Compound, Space group, System, Functional, Result, experimental value
cubic tin telluride, -, under 3 GPa pressure, PBEsol, cell parameter a 6.170 Å; ρ 6.966 g/cm³; average nearest-neighbor distance 3.085 Å; shortest center-to-vertex distance in the Sn coordination polyhedron 3.085 Å; longest Sn bond length in the first coordination shell 3.085 Å; (V − V0)/V0 -5.470 %, "SnTe (cubic, Fm-3m) at ambient pressure: a = 6.327 Å (298 K); SnTe (rock salt, Fm-3m) at ambient pressure: density = 6.4 g/cm³ (300 K)"
Al2AsSb, R3m, -, PBEsol, cell parameter a 4.182 Å; cell parameter along the c axis 20.54 Å; ρ 4.014 g/cm³; average nearest-neighbor distance 2.514 Å, -